Simulation summary

At the r²SCAN-L level, Cu₅Zn₄In (P4/mmm) shows a density of states within about 0.2 eV of the Fermi level of 0.228 states/eV per atom.